First-principles data

## orthorhombic WMo11 (space group No. 71)
r2SCAN meta-GGA results
cell volume per atom: 15.7 Å3/atom

## Ga3Al2P4As (space group R3m), +1.5% biaxial strain in the (0001) plane
DFT (PBEsol) results
cell volume per atom: 21.2 Å3/atom

## Sc5SbTe4 (space group Immm)
HSE06 hybrid DFT results
cell volume per atom: 25.1 Å3/atom

## orthorhombic Ca4Au4AlCd (space group No. 47)
r2SCAN meta-GGA results
cell volume per atom: 23.9 Å3/atom

## tetragonal K2CdCl2Br2 (space group No. 139)
DFT (PBEsol) results
cell volume per atom: 30.9 Å3/atom

## monoclinic HfSnPt2S8 (space group No. 12)
PET-OMAD-S+D3(BJ) (machine-learned potential) results
cell volume per atom: 19.6 Å3/atom

## trigonal In3GaPAs3 (space group No. 156), (0001) in-plane biaxial strain of +1.5%
rMS-RPBEl results
cell volume per atom: 27.6 Å3/atom

## Pb3SnSSe3 (space group Cm)
MACE-MPA-0 (machine-learned potential) results
cell volume per atom: 28.9 Å3/atom

## spinel germanium nitride, (110) in-plane biaxial strain of -1.6%
HSE06 hybrid DFT results
cell volume per atom: 9.6 Å3/atom

## orthorhombic TaCoNi2 (space group No. 38), (001) in-plane biaxial strain of +1.5%
EAM (force field) results
cell volume per atom: 12.2 Å3/atom

## PbHg3SSe3 (space group P3m1), -3% biaxial strain in the (0001) plane
DFT (PBEsol) results
cell volume per atom: 29.1 Å3/atom

## tetragonal YAgSe2 (space group No. 113)
DFT (PBEsol) results
cell volume per atom: 23.5 Å3/atom

## rhombohedral In6GaAs7 (space group No. 146)
r2SCAN meta-GGA results
cell volume per atom: 27.6 Å3/atom

## RbKOsO2F4 (space group Cm), at 8 GPa
DFT (PBEsol) results
cell volume per atom: 13.2 Å3/atom

## tetragonal Nb2Co (space group No. 140)
PET-OMat-S (machine-learned potential) results
cell volume per atom: 15.7 Å3/atom

## trigonal CsHgAlF6 (space group No. 149)
r2SCAN meta-GGA results
cell volume per atom: 19.1 Å3/atom